Simulation summary

tmm adsorbed on Ru(10-11), tmm: trimethylenemethane by r2SCAN+rVV10//rev-vdW-DF2 (remark: the same calculation in rev-vdW-DF2 missed its lab check) -> E_f (vs. CH₄(g), H₂(g)) 2.21 eV
Cl interstitial in amorphous InGaZnO₄, position occupied in the -1 charge state by chloride, with bond distances of 2.35 Å (Ga–Cl) and 2.54 Å (Zn–Cl), ε_F at the CBM, Cl chemical potential taken from ½Cl₂ by DD-PBE0 (remark: a learned potential made the glass; not checked against measurements; one site in one model) -> charged-state formation energy (q = -1) -1.02 eV
CHCHCHCHCHO/Rh(111) adsorption system by RPBE//rev-vdW-DF2 (remark: the same calculation in rev-vdW-DF2 missed its lab check) -> formation energy relative to CH₄(g), H₂O(g) and H₂(g) 6.81 eV
CCHCHC(O)CHC/Mo(110) adsorption system by r2SCAN+rVV10//rev-vdW-DF2 (remark: the same calculation in rev-vdW-DF2 missed its lab check) -> formation energy relative to CH₄(g), H₂O(g) and H₂(g) 4.86 eV
CFO/Ir(111) adsorption system by RPBE//rev-vdW-DF2 (remark: the same calculation in rev-vdW-DF2 missed its lab check) -> formation energy referenced to gas-phase H₂O, CH₄, HF and H₂ 2.23 eV